First-principles data

Compound; Space group; Theory; DOS within ~0.4 eV of EF [states/eV per atom]
Ge5C7; P3m1; r2SCAN+SOC; 0.138